1. isolated system of one neutral beryllium atom and one neutral arsenic atom, lowest-energy state found, with respect to the isolated atoms: scalar-relativistic Hartree-Fock (remark: not checked against measurements) interaction potential at an internuclear distance of 0.1 Å 9247.1 eV, interaction potential at an internuclear distance of 0.125 Å 6419.9 eV, interaction potential at an internuclear distance of 0.15 Å 4647.5 eV, interaction potential at an internuclear distance of 0.2 Å 2642.2 eV, interaction potential at an internuclear distance of 0.25 Å 1639.5 eV, interaction potential at an internuclear distance of 0.3 Å 1095.7 eV
2. EtCpH* on Rh(211), EtCpH: 1-ethylcyclopentadiene: rev-vdW-DF2 (remark: this method missed its lab check) chemisorption or physisorption energy (negative if bound) -2.96 eV, formation energy ΔEf with respect to gaseous CH4 and H2 4.15 eV
3. monoclinic HfO2 in P21/c, Ti on Hf's site, in its lowest form at each charge: HSEsol (remark: not checked against measurements) charge-state +1 relaxation volume, Fermi level pinned to the valence band edge -6.6 Å³, relaxation volume of the defect with charge +1, electron chemical potential at the CBM -4.8 Å³
4. amorphous form of InGaZnO4, In atom (neighbours O at 2.10, 2.11, 2.12, 2.15 and 2.21 Å; nearest metal Ga at 3.00 Å; 2.42 Å from the defect) at an O vacancy (charge +1; the missing O was bonded to 2 In and 2 Zn; nearest metals In at 2.1 Å, Zn at 2.4 Å, In at 2.4 Å, Zn at 2.8 Å and Zn at 3.8 Å): DFT (r2SCAN) (remark: a learned potential made the glass; it may ionize in a larger cell; this form is never the stable one in HSE06) s contribution to the local spin moment in the PAW sphere 0.006 electrons, p-electron spin moment of the atom within its PAW sphere 0.002 electrons, d-orbital spin population in the atom's PAW sphere 0.002 electrons
5. SiO2 on Si(001), Si dangling bond (backed by three Si, a model of the Pb1 centre) near the interface, 0.6 Å into the Si from interface 2, total charge 0, reaction: Si-H + HF → Si-F + H2: RPBE + transition-state theory with a kT/h prefactor (remark: one path at one site in one model; not checked against measurements) log10(k_forward [s⁻¹]), ZPE included, at 125 °C -3.1, log10(k_forward [s⁻¹]), ZPE included, at 400 °C 3.7
6. aqueous oxidation of the Si-Si bond of SiH2-SiH2 in the ring SiH2(SiH2)3 (a cluster model of amorphous silicon) by HO2⁻, 3 more waters included explicitly, 1 mol dm⁻³ etchant, oxidation proceeds stepwise: ωB97M-V/C-PCM//B3LYP-D4 (remark: this method missed its lab check) G_rel of the product complex (25 °C, reference: infinitely separated reactants) -543.9 kJ mol⁻¹
7. interstitial H in a non-crystalline In-Ga-Zn mixed oxide (In:Ga:Zn = 1:1:4 by moles of metal): HSE06 (relaxed in HSE06) (remark: a learned potential made the glass; not checked against measurements; leaves out levels buried in the valence band; some of its traps are shallow in r2SCAN, and may ionise in a larger cell) standard deviation over sites of the filled Kohn-Sham defect level (charge -1, as a hydroxyl beside two trapped electrons) 0.45 eV
8. amorphous indium gallium zinc oxide with an atomic ratio of In:Ga:Zn = 5:1:3, O atom (neighbours Ga at 1.90 Å (which has 5 O), Zn at 2.00 Å (4 O), In at 2.22 Å (5 O), In at 2.30 Å (5 O)), pristine structure from quench run 3, 1 eV line broadening, absolute energy scale set by the measured peak of ZnO: r2SCAN with a full core hole (remark: not checked against measurements; a learned potential made the glass) O K-edge absorption cross section at the 1st of 2 peaks 1.30 Mb, maximum cross-section σ_max of O K-edge absorption peak 2 of 2 0.81 Mb
9. α-cristobalite SiO2(101) with 4.9 single silanols per nm², band of the Si-O stretch of OH bonded to Si (mixed with the motion of the slab's own bonds; one mode per cell) at the reacting site after the step O-H* + Hf(OMe)4 → O-Hf(OMe)3* + MeOH, 1.6 nm² cell: DFT (PBEsol) (remark: the product may have lower forms) mean bond length ⟨r⟩ of the stretching bonds 1.624 Å
10. AlN (aluminum nitride), antisite N on the Al sublattice, spin state with total moment 0 μB for defect charge 0 and 1 μB for defect charge -1, metastable form of the defect at charge 0: DD-r2SCAN + one-dimensional multiphonon theory with HSE06 coupling (remark: a lower electronic state was found; other routes probably dominate; depends on where the coupling is taken; such values missed their lab check badly, and real capture can be far faster) σp (direct multiphonon, 300 K, q = -1) 6.9e-18 cm²
11. amorphous indium gallium zinc oxide with an atomic ratio of In:Ga:Zn = 5:1:6, Ga atom (bonded to 5 O; to 4 O without the defect; 3.81 Å from the defect) at an O vacancy holding two H (charge 0; as two H on metals; the missing O was bonded to 2 In and 1 Ga; nearest metals Ga at 1.8 Å, In at 2.1 Å, Zn at 3.0 Å, In at 3.2 Å and Zn at 3.4 Å): LAK on r2SCAN geometries (remark: such values missed their lab check; a learned potential made the glass; includes a lasting rearrangement of the glass; the sign means little, as η is near 1) ⁷¹Ga quadrupolar coupling constant C_Q -6.7 MHz
12. vapor-phase oxidative addition (OA) step W(CO)5 + CH4 → WH(CH3)(CO)5: ωB97M-V//ωB97X-D3(BJ) κ_Eckart (highest TS, 100 °C) 1.4, κ_Eckart (highest TS, 200 °C) 1.2, κ_Eckart (highest TS, 300 °C) 1.2, κ_Eckart (highest TS, 400 °C) 1.1
13. an intermediate of the gas-phase ligand exchange AlH(CH3)2 + AlCl3 → AlH(CH3)Cl + Al(CH3)Cl2, singlet, with both the old and the new bonds: ωB97X-D3(BJ) d(Al–C) for the bond broken by the reaction 2.16 Å, bond order (Mayer) of the Al–C bond broken on going from reactants to products 0.53, d(Al–Cl) for the bond broken by the reaction 2.23 Å, bond order (Mayer) of the Al–Cl bond broken on going from reactants to products 0.73, aluminum–chlorine distance for the bond that the reaction forms 2.31 Å, aluminum-chlorine bond order from Mayer analysis for the bond that the reaction forms 0.60
14. Al3Zr (zirconium trialuminide) in No. 221, antisite Zr on the Al sublattice: r2SCAN + dilute-defect thermodynamics (remark: not checked against measurements) effective formation energy at 300 °C in the stoichiometric crystal 1.05 eV, effective formation energy at 300 °C with 0.2 at.% excess Al 1.94 eV, effective formation energy at 300 °C with 0.2 at.% excess Zr 0.00 eV
15. amorphous indium gallium zinc oxide with an atomic ratio of In:Ga:Zn = 1:1:2, O atom (bonded to 1 In and 2 Ga; 2.93 Å from the defect) at an O vacancy (charge +2; the missing O was bonded to 1 Ga and 2 Zn; nearest metals Zn at 2.4 Å, Zn at 2.5 Å, Ga at 3.0 Å, Zn at 3.6 Å and Zn at 3.6 Å): HSE06 on r2SCAN geometries (remark: such values missed their lab check; a learned potential made the glass) ¹⁷O quadrupole coupling constant (C_Q) 4.79 MHz
16. step AlH(CH3)2Cl* + Cu* → Al(CH3)2Cl* + CuH* on the Al-terminated (001) facet of the θ phase of CuAl2: RPBE//rev-vdW-DF2 (remark: this method puts whole depositions too far uphill; an adsorbate has partly split; the surface itself rearranges) ΔE_rxn (species adsorbed separately) -0.18 eV
17. acac adsorbed on Co/Si-terminated CoSi(100) precovered with 15.4 Si per nm², 1.56 nm² cell, acac: acetylacetonate: rev-vdW-DF2 (remark: this method missed its lab check on clean surfaces; the surface itself rearranges; an adsorbed state may be short-lived; the layer is metastable; the clean surface's cell may differ in width) change in adsorption energy relative to the clean surface (positive = weaker binding) 0.24 eV
18. aqueous reaction in which NH3 breaks the Sn-O bond of the Sn(CH3)(OH)2-OSn(OH)2CH3 cluster (a model for a tin-oxo metal oxide resist), 3 additional explicit water molecules, 1 M etchant, pathway in which the metal first binds the incoming group: ωB97M-V/SMD//B3LYP-D4 (remark: this method missed its lab check; the change with temperature is unreliable; the metal has fewer neighbors than in many solids, so may react far more easily than its film; the metal may hold too few waters; ωB97M-V's barriers on metals are below measured ones; forms with a further bridge, which can be much lower, were left out) Gibbs free energy barrier at 80 °C (largest rise from the reactants or any preceding minimum) 31.8 kJ mol⁻¹, log₁₀(k_TST/s⁻¹) per bond (80 °C, [etchant] = 1 M) 8.2
19. clean (110) facet of W, reaction HfCp2Cl2 → C10H9Cl2Hf* + H* (by C-H scission; HfCp2Cl2 = dichlorobis(cyclopentadienyl)hafnium) at a full inhibitor layer of bis(dimethylamino)dimethylsilane (bound by SiMe2(NMe2)2 → SiC4H12N* + C2H6N*; 1.3 per nm²), 1.48 nm² of surface per supercell: r2SCAN+rVV10 (remark: not checked against measurements; the inhibitors move aside, over an unknown barrier) transition-state energy relative to the separated reactants 0.99 eV, transition-state energy relative to the adsorbed state 1.45 eV, change in transition-state energy on inhibition, inhibited minus uninhibited, most favourable site on each surface 3.32 eV, ΔEr for forming the adsorbed products from the non-interacting reactants -0.17 eV
20. an O vacancy with added 2 H near the interface of amorphous HfO2 on monolayer WSe2, 2.0 Å into the amorphous HfO2 from interface 1: HISS (remark: one site in one model; the defect moves or rebonds away from this site; includes a wider rearrangement of the stack; a lower structure may be missing; not checked against measurements) passivation reaction energy (negative if exothermic) exchanging atoms with H2 molecules (Fermi level at mid-gap of monolayer WSe2) -0.49 eV
21. gas-phase dissociation Ni(vtms)(CO)2 → Ni(CO)2 + SiMe3(vinyl), vtms: vinyltrimethylsilane: ωB97M-V//ωB97X-D3(BJ) (remark: not checked against measurements) BDE at 0 K 1.48 eV
22. loss of one H atom from adsorbed CH2NC to the Mo(111) surface, leaving CHNC* and H*: harmonic transition-state theory on r2SCAN+rVV10//rev-vdW-DF2 (remark: the same calculation in rev-vdW-DF2 missed its lab check on barriers) log10 of the forward rate constant in s⁻¹ at 200 °C 10.1, log10 of the forward rate constant in s⁻¹ at 300 °C 10.6, log10 of the forward rate constant in s⁻¹ at 400 °C 11.0, lg(k_rev/s⁻¹) at 300 °C, site-normalised, unit coverages 6.1
23. dissociation of gas-phase SiFBrI2⁺ into SiFI2⁺ and Br: ωB97M-V//ωB97X-D3(BJ) (remark: not checked against measurements) 0 K dissociation energy 1.75 eV
24. first intermediate in the aqueous cleavage of the Si-O bond of Si(OH)3-OSiH3 (a cluster model of SiO2) by water (helped by HF), 3 further explicit waters, etchant at 1 mol/L, associative path; at this point: adduct: ωB97M-V/SMD//B3LYP-D4 Si(central)–O(leaving) Wiberg index 0.63, IAO net charge q(Si) of the central atom 1.89 e, charge of the departing O atom in the intrinsic atomic orbital basis -1.04 e
25. CH2CH2CH2CH2CH2CH2 ring adsorbed on the silicon-terminated (210) face of TiSi (axes ordered b < c < a): optB88-vdW//rev-vdW-DF2 (remark: the same calculation in rev-vdW-DF2 missed its lab check on binding energies) harmonic ΔG_ads at 200 °C, 10 Pa 0.46 eV, harmonic ΔG_ads at 300 °C, 10 Pa 0.69 eV, harmonic ΔG_ads at 400 °C, 10 Pa 0.92 eV
26. polar orthorhombic (Pca21) ZrO2 with S on 3.12% of the anion sites, fully relaxed (zero stress), Zr32O62S2 supercell, single ferroelectric domain, Voigt axes 1 ∥ long lattice vector and 3 ∥ P counted from fluorite: DFT (r2SCAN) (remark: not checked against measurements) stiffness coefficient C11 349 GPa, stiffness coefficient C22 351 GPa, stiffness coefficient C33 339 GPa, stiffness coefficient C23 120 GPa, stiffness coefficient C13 99 GPa, stiffness coefficient C12 142 GPa
27. surface step SiH4* + I* → SiH3* + HI* on the (111) face of copper: rev-vdW-DF2 (remark: not checked against measurements) ΔE_rxn (species adsorbed separately) 1.14 eV
28. Si in place of Ti in the TiN(111)/Hf0.5Zr0.5O2 (orthorhombic)/TiN(111) heterostructure with a surplus of 5.6 O per nm², at interface 1, in the electrode monolayer next to the oxide, with 3 N–defect and 3 O–defect bonds, 6.3×10¹³ cm⁻²: LAK (remark: one site in one model; the oxide holds a little charge at the Fermi level; only its sign was checked against measurements) change in electron barrier height, ΔΦB,n (positive = higher EWF) -0.04 eV
29. ring-opening step cyclo[CCH(O)CH2CH2CCHCH2CH]* -> CCHCH2CHCCH2CH2CHO* on the Ru(0001) surface: harmonic transition-state theory on rev-vdW-DF2 (remark: this method missed its lab check on barriers) log10 of the forward rate constant in s⁻¹ at 200 °C 8.6, log10 of the forward rate constant in s⁻¹ at 300 °C 9.5, log10 of the forward rate constant in s⁻¹ at 400 °C 10.1, 300 °C reverse rate constant, log10(k/s⁻¹) 2.9
30. free-standing rock-salt (Fm-3m) GaN(110) slab with 10 cation layers, no adsorbates: LDA on r2SCAN+rVV10 geometries (remark: not checked against measurements) energy of the crystal that it was cut from relative to the bulk wurtzite (P63mc) phase 872.5 meV per cation
31. near-interfacial V_O defect containing 2 added H atoms, a-Al2O3 on a-InGaZn4O7, 0.2 Å deep in a-InGaZn4O7, measured from interface 2: HISS (remark: one site in one model; one charge is only metastable; includes a wider rearrangement of the stack; the same calculation in HSE06 missed its lab check) ε(+2/+1) − E_VBM, a-InGaZn4O7 4.50 eV, ε(+2/0) − E_VBM, a-InGaZn4O7 3.52 eV
32. the reaction CH3NCC(CH2)O* → CH3NC* + CH2CO* on Ni-terminated δ-Ni2Si(100) (axes b < a < c): harmonic transition-state theory on RPBE//rev-vdW-DF2 log10 of the forward rate constant in s⁻¹ at 200 °C 9.9, log10 of the forward rate constant in s⁻¹ at 300 °C 10.8, log10 of the forward rate constant in s⁻¹ at 400 °C 11.4, lg(k_rev/s⁻¹) at 300 °C, site-normalised, unit coverages 5.9